First-principles data

At the r²SCAN level, Y3CmS6 (space group P21/m) shows a M_tot of 0.00 μB per formula unit.
According to r2SCAN+rVV10, CmAt2 (space group R3m) has a M_tot of 8 μB per formula unit and a magnetic polarization J of 0.79 T.
At the r2SCAN+U level, Y3Fe4CmO12 (space group Pm) shows a M_tot of 7 μB per formula unit and a magnetic polarization J of 0.36 T.
At the r²SCAN level, Cm4Se7S (space group P1) shows a M_tot of 0.00 μB per formula unit.
According to r2SCAN+U, CeAl2CmO6 (space group Imm2) has a M_tot of 6 μB per formula unit and a magnetic polarization J of 0.66 T.
At the r2SCAN+rVV10 level, CsCuCmS3 (space group Cmcm) shows a M_tot of 6 μB per formula unit, a magnetic polarization J of 0.44 T and a spin polarization ratio at the Fermi level of 100 %.
At the r²SCAN level, Al2PuCmO6 (space group Cm) shows a M_tot of 2 μB per formula unit and a magnetic polarization J of 0.22 T.
According to r2SCAN+U, YCo2CmO6 (space group Pmc21) has a M_tot of 0.00 μB per formula unit.
At the r2SCAN+rVV10 level, CsAgCmSe3 (space group Cmcm) shows a M_tot of 6.01 μB per formula unit, a magnetic polarization J of 0.39 T and a spin polarization ratio at the Fermi level of 92 %.
At the r2SCAN+rVV10 level, Ba2InCmTe5 (space group Cmc21) shows a M_tot of 0.00 μB per formula unit.
According to r²SCAN, AmCmZr2O7 (space group Imma) has a M_tot of 1 μB per formula unit and a magnetic polarization J of 0.077 T.
According to r²SCAN, LaAl4Cm3O12 (space group R32) has a M_tot of 7 μB per formula unit and a magnetic polarization J of 0.38 T.